DFT results

## an O vacancy with added N near the interface of amorphous Al2O3 on amorphous InGaZnO4, 1.6 Å into the amorphous InGaZnO4 from interface 2
HISS results
remark: one site in one model; includes a wider rearrangement of the stack; a lower structure may be missing; an unsure charge correction; not checked against measurements
ΔE_pass relative to N2 molecules, EF at mid-gap of a-InGaZnO4 (negative = exothermic): -0.32 eV
passivation reaction energy at the midgap Fermi level of amorphous InGaZnO4, NH3 consumed and 3/2 H2 formed (negative if exothermic): 0.91 eV

## O vacancy–N complex in the interface region of Al2O3 on 4H-SiC(0001), 0.8 Å deep in amorphous Al2O3 measured from interface 1, Al2O3 on the (0001) Si face of 4H-SiC
r²SCAN results
remark: one site in one model; includes a wider rearrangement of the stack; not checked against measurements
passivation energy E_pass vs. N2 molecules at EF = Ev + Eg/2 of 4H-SiC (exothermic if negative): -1.84 eV
energy of passivation by NH3 with release of 3/2 H2 (exothermic if negative), Fermi level at mid-gap of 4H-SiC: -0.85 eV

## model 2 of the a-HfO2/a-SiO2 interface with a nearby O vacancy and added N, 1.0 Å into the a-HfO2 from interface 1
r²SCAN results
remark: one site in one model; a lower structure may be missing; not checked against measurements
ΔE_pass relative to N2 molecules, EF at mid-gap of a-HfO2 (negative = exothermic): -0.66 eV
passivation reaction energy at the midgap Fermi level of amorphous HfO2, NH3 consumed and 3/2 H2 formed (negative if exothermic): 0.33 eV